Simulation summary

Compound & Symmetry & Case & Method & Remark & Result \\
\hline
ScIn$_2$AlGaN$_5$ & Cm & - & DFT-PBEsol & - & volume 13.2 Å^3/atom \\
La$_2$Y$_4$Sn$_3$O$_2$ & I4/mmm & neutral yttrium-on-tin antisite defect (8-fold site), 33-atom cell & r2SCAN+D3(BJ)-ATM & doubtful: the average over energy may be far from the value at the Fermi level itself, and can even change the other way & density of states N(E) averaged over approximately E$_F$ ± 0.4 eV 0.727 states/eV per atom \\
UO2F2 & R-3m & sheet, 2 layers & HISS & - & VBM depth below vacuum 11.24 eV \\
BiSb$_3$Te$_3$ & C2/m & chlorine substitutional on tellurium (next to 3 Bi and 3 Sb), 1 in 18 & MS-B86bl & doubtful: it includes the strain energy of another functional's geometry & substitutional energy -0.14 eV \\
delta3-MoN & - & manganese substitutional on molybdenum (site 1 of 2), 1 in 16 & BLYP & - & density of states N(E) averaged over approximately E$_F$ ± 0.4 eV 0.414 states/eV per atom \\
ilmenite CoMnO$_3$ & - & neutral manganese self-interstitial, 40-atom cell, from the pure elements & r2SCAN+rVV10 & doubtful: it includes the strain energy of another functional's geometry & formation enthalpy 0.97 eV \\
Ag$_2$Cu$_3$ & P4/mmm & (110) slab, 7.9 Å film & EAM (force field) & - & specific surface energy 1.11 J/m^2 \\
Gd$_3$Cu$_3$Sb$_4$ & I$\bar{4}$3d & neutral gadolinium vacancy, 40-atom cell & DFT-PBEsol & - & mean outward relaxation of the nearest neighbours around the defect -0.036 angstrom; maximum host-atom displacement 0.094 angstrom \\